Computed values

[r²SCAN+rVV10] magnesium dibromide in No. 122: heat of formation = -1.60 eV atom⁻¹ [lab value: MgBr2 (hexagonal, P-3m1): formation enthalpy -524.3 kJ/mol, or -1.811 eV/atom (298 K)]